Within DFT (r2SCAN), BaZn3As3 (space group Pm-3n, cubic) is found to have a Ba 5d partial density of states at the Fermi level per eV per Ba atom of 0.012, a Zn 3d partial density of states at the Fermi level per eV per Zn atom of 0.013, an As 4s partial density of states at the Fermi level per eV per As atom of 0.008 and an As 4p partial density of states at the Fermi level per eV per As atom of 0.27.
MgAu5Ga (space group P4/mmm, tetragonal) was studied in DFT (r2SCAN), where its volume per atom equals 18.0 Å³ per atom.